Calculated properties

At the rev-vdW-DF2 level, the band of the Ru-C stretch of C bonded to O and Ru (one mode per cell) at the reacting site after the step O-Ru(C5H5)(CO)2* + H2O → O-Ru(OH)(CO)2* + CpH (earlier: RuCpEt(CO)2 binds at O-H and loses Et as C2H6) on Q³ α-cristobalite SiO2(101) surface (4.9 SiOH nm⁻²) (cell covering 1.6 square nanometres) (remark: such values missed their lab check in r2SCAN+rVV10; the product may have lower forms) shows a harmonic wavenumber of 569 cm-1.